Calculations on the (111) surface plane of BaNiS2 (barium nickel sulfide) (No. 129) (nonmagnetic calculation) with PBE yield a γ_surf of 0.29 J/m2. With r2SCAN+rVV10, we obtain for the (010) surface of Zr2Ga2SiTe (Cmcm) a γ_surf of 0.39 J/m2. With PBE, we obtain for the (10-12) surface plane of Ba-Au compound BaAu (No. 194) a γ_surf of 0.39 J/m2. With PBE, we obtain for the (210) surface of LaAu (Fm-3m) a γ_surf of 0.70 J/m2. With r2SCAN+rVV10, we obtain for the (110) surface plane of Cr-Ga compound CrGa4 (No. 229) (nonmagnetic calculation) a γ_surf of 1.79 J/m2. With r²SCAN, we obtain for the rock-salt LaSe (100) surface a γ_surf of 0.54 J/m2. With r2SCAN+rVV10, we obtain for the (0001) surface plane of PbMgI4 (lead magnesium iodide) (No. 164) a γ_surf of 0.10 J/m2. With r²SCAN, we obtain for the (001) surface plane of SrNi2As2 (strontium nickel arsenide) (No. 139) (nonmagnetic calculation) a γ_surf of 0.86 J/m2. Calculations on the (0001) surface plane of Lu-In compound Lu5In3 (No. 193) with PBE yield a γ_surf of 1.00 J/m2. With r2SCAN+rVV10, we obtain for the (0001) surface plane of KAuTe (potassium gold telluride) (No. 194) a γ_surf of 0.48 J/m2. With r2SCAN+rVV10, we obtain for the GeTeZr (001) surface (No. 139) a γ_surf of 0.31 J/m2. With r²SCAN, we obtain for the (112) surface plane of AcCuAlSi2 (actinium copper aluminum silicide) (No. 107) a γ_surf of 0.92 J/m2. With r2SCAN+rVV10, we obtain for the F2GeO (100) surface (No. 14) a γ_surf of 0.16 J/m2. Calculations on the (100) surface plane of Re5Si3 (rhenium silicide) (No. 140) with r²SCAN yield a γ_surf of 2.11 J/m2. Calculations on the (101) surface plane of AcRu2B2 (actinium ruthenium boride) (No. 70) with PBE yield a γ_surf of 1.52 J/m2. With r²SCAN, we obtain for the GaLiN4Si2 (101) surface (No. 82) (remark: may be polar) a γ_surf of 2.50 J/m2. With r2SCAN+rVV10, we obtain for the (112) surface plane of SrS2 (strontium sulfide) (No. 140) a γ_surf of 0.71 J/m2. Calculations on the (001) surface plane of Na-Hf-Ru-Au compound NaHf2RuAu2 (No. 123) with r²SCAN yield a γ_surf of 0.63 J/m2. With r²SCAN, we obtain for the (110) surface of Tc3As7 (Im-3m) a γ_surf of 0.92 J/m2. With PBE, we obtain for the cubic Laves phase Ir2Th (331) surface a γ_surf of 1.74 J/m2. With PBE, we obtain for the (001) surface plane of Rb-Rh-Pt-Pb compound RbRhPtPb2 (No. 119) (same orientation, cut at a different position) a γ_surf of 0.34 J/m2. Calculations on the (100) surface plane of Ba-Al compound BaAl4 (No. 139) with r2SCAN+rVV10 yield a γ_surf of 0.96 J/m2. Calculations on the L10 AuCu (100) surface with PBE yield a γ_surf of 1.09 J/m2. Calculations on the (111) surface of YNi4In (F-43m) (no spin) with r2SCAN+rVV10 yield a γ_surf of 2.05 J/m2.